Calculated properties

| Formula | Symmetry | Method | Remark | Result |
|---|---|---|---|---|
| Hf2Ta4VW6 | Cm | DFT-r2SCAN | - | ΔHf -0.07 eV per atom |
| tetragonal Ba2HfNb4O9 | P4/mmm | DFT-r2SCAN | - | volumetric mass density 7.40 g/cm³; ΔE vs. competing phases 1 meV/atom; energy of cohesion 6.83 eV per atom; density of states at the Fermi level 0.16 per eV per atom |
| Mg4Si | Pmmm | DFT-r2SCAN | - | ΔHf -0.05 eV per atom |
| monoclinic Sn2OS3 | C2/m | r2SCAN+rVV10 | - | ΔHf -0.83 eV per atom |
| CuV4O10 | C2 | DFT-r2SCAN | the magnetic order is undecided | maximum local magnetic moment 0.28 μB; saturation magnetization 0.06 T; absolute DOS spin polarization at EF 100 %; E(lowest non-FM order) − E(FM) 0.1 meV per magnetic atom |
| InSn | P6/mmm | r2SCAN+rVV10 | - | volume 26.5 Å³ per atom |
| Mn2Co4Si | R-3m | DFT-r2SCAN | - | ΔHf -0.10 eV per atom |
| Eu3Dy2Si3 | I4/m | DFT-r2SCAN | 4f moments left out | maximum local magnetic moment 6.90 μB; saturation magnetization 0.00 T; absolute DOS spin polarization at EF 0.00 %; E(lowest non-FM order) − E(FM) -5 meV per magnetic atom |